First-principles data

tetragonal P42/nmc ZrO₂ with Ge and Sn substituting 3.12% and 3.12% of the cations, respectively, zero external stress, random alloy modelled by one Zr₃₀GeSnO₆₄ SQS | LDA (remark: the same calculation in r2SCAN+rVV10 missed its lab check) | energy relative to the polar orthorhombic Pca2_1 phase -15.9 meV per formula unit
monoclinic (P21/c) ZrO2 with La on 3.12% of the cation sites, Sc on 3.12% of the cation sites and compensating vacancies on 1.56% of the O sites, stress-free, one quasi-random Zr30LaScO63 cell | PBEsol (remark: not checked against measurements) | energy relative to the polar orthorhombic Pca2_1 phase -38.4 meV per formula unit
tetragonal P42/nmc Hf₀.₇₅Zr₀.₂₅O₂ with Mg substituting 3.12% of the cation sites and charge-compensating vacancies on 1.56% of the O sites, zero external stress, random alloy modelled by one Hf₂₃Zr₈MgO₆₃ SQS | PBEsol (remark: the same calculation in r2SCAN+rVV10 missed its lab check) | energy relative to the polar orthorhombic Pca2_1 phase 44.6 meV per formula unit
monoclinic (P21/c) ZrO₂ with Gd on 12.5% of cation sites and F on 6.25% of anion sites, zero external stress, random alloy modelled by one Zr₂₈Gd₄O₆₀F₄ SQS | LDA (remark: not checked against measurements) | energy relative to the polar orthorhombic Pca2_1 phase -26.9 meV per formula unit
monoclinic (P21/c) ZrO₂ with La on 6.25% of cation sites and H on 3.12% of anion sites, zero external stress, random alloy modelled by one Zr₃₀La₂O₆₂H₂ SQS | PBEsol (remark: not checked against measurements) | energy relative to the polar orthorhombic Pca2_1 phase -24.8 meV per formula unit
tetragonal P42/nmc HfO₂ with Cr substituting 12.5% of the cation sites and charge-compensating vacancies on 3.12% of the O sites, zero external stress, random alloy modelled by one Hf₂₈Cr₄O₆₂ SQS | HSE06 on r²SCAN+rVV10 geometries (remark: the same calculation in r2SCAN+rVV10 missed its lab check; the tetragonal cell is distorted, and is tetragonal only on average) | energy relative to the polar orthorhombic Pca2_1 phase 3.3 meV per formula unit
thulium-doped HfO₂, antipolar orthorhombic phase (Pbca), 12.5% of cation sites doped, 3.12% of oxygen sites vacant as compensation, zero external stress, random alloy modelled by one Hf₂₈Tm₄O₆₂ SQS | PBEsol (remark: not checked against measurements) | energy relative to the polar orthorhombic Pca2_1 phase -3.3 meV per formula unit
monoclinic (P21/c) ZrO2 with Tm on 6.25% of the cation sites and compensating vacancies on 1.56% of the O sites, stress-free, one quasi-random Zr30Tm2O63 cell | HSE06 on r²SCAN+rVV10 geometries (remark: not checked against measurements) | energy relative to the polar orthorhombic Pca2_1 phase -54.4 meV per formula unit
tetragonal P42/nmc ZrO₂ with Y and V substituting 6.25% and 6.25% of the cations, respectively, zero external stress, random alloy modelled by one Zr₂₈Y₂V₂O₆₄ SQS | r²SCAN+rVV10 (remark: this method missed its lab check) | energy relative to the polar orthorhombic Pca2_1 phase -37.9 meV per formula unit